| Formula | Symmetry | Case | Functional | Strong-absorption edge at α = 10 × 10⁴ cm⁻¹ [eV] | 589 nm reflectivity [%] | Refractive index at a wavelength of 589 nm | 589 nm extinction coefficient | Refractive index at a wavelength of 193 nm | 193 nm extinction coefficient |
|---|---|---|---|---|---|---|---|---|---|
| TiSeS4 | P2/m | -1.2% biaxial strain in the (100) plane | rev-vdW-DF2 | 0.958 | 40.87 | 3.534 | 1.830 | 0.681 | 1.758 |
| Al$_2$B$_6$N$_5$P$_3$ | P3m1, No. 156 | +2% strain applied along the [1$\bar{1}$00] axis | TM | 3.325 | 23.49 | 2.881 | 0.037 | 3.033 | 1.636 |